{"compound": "Ti5C2N3", "space_group": "C2/m", "method": "DFT-PBE", "density of states within about 0.2 eV of the Fermi level [states/eV per atom]": 0.351}
{"compound": "TaBaAsO2", "space_group": "No. 123", "method": "DFT-r2SCAN", "density of states within about 0.2 eV of the Fermi level [states/eV per atom]": 0.169}
{"compound": "Ru", "system": "under biaxial strain of +2.25% in the (10-10) plane, other dimensions fixed", "method": "DFT-r2SCAN", "density of states within about 0.2 eV of the Fermi level [states/eV per atom]": 0.848, "mean Fermi velocity [10⁵ m/s]": 6.298, "energy relative to the unstrained cell [meV/atom]": 32.86, "mean in-plane stress, positive in tension [GPa]": 16.53}
{"compound": "Lu3Sc5Se", "space_group": "P-62m", "system": "on the lattice of Lu3Sc5Te", "method": "DFT-PBE", "density of states within about 0.2 eV of the Fermi level [states/eV per atom]": 1.292}
{"compound": "Zr2CSn MAX phase", "space_group": "P63/mmc", "method": "DFT-PBEsol", "density of states within about 0.2 eV of the Fermi level [states/eV per atom]": 0.394}
{"compound": "GeTiCSn", "space_group": "No. 156", "method": "DFT-PBEsol", "density of states within about 0.2 eV of the Fermi level [states/eV per atom]": 0.690, "mean Fermi velocity [10⁵ m/s]": 2.755}
{"compound": "NbCo3", "space_group": "Pm-3m", "system": "on the lattice of NbRu3", "method": "DFT-PBE", "density of states within about 0.2 eV of the Fermi level [states/eV per atom]": 1.014, "mean Fermi velocity [10⁵ m/s]": 2.051, "spin polarisation near the Fermi level [%]": -90.73, "largest spin moment on one atom [μB]": 0.858}
{"compound": "CuCl2", "space_group": "Fm-3m", "method": "DFT (LDA)", "density of states within about 0.2 eV of the Fermi level [states/eV per atom]": 1.488, "mean Fermi velocity [10⁵ m/s]": 1.831}